Crystal & System & Functional & Ionization potential [eV] \\
\hline
antifluorite K$_{2}$Te & (111)-oriented surface, top layer K, then Te, from the bulk band edges & r2SCAN+rVV10 & 3.8 \\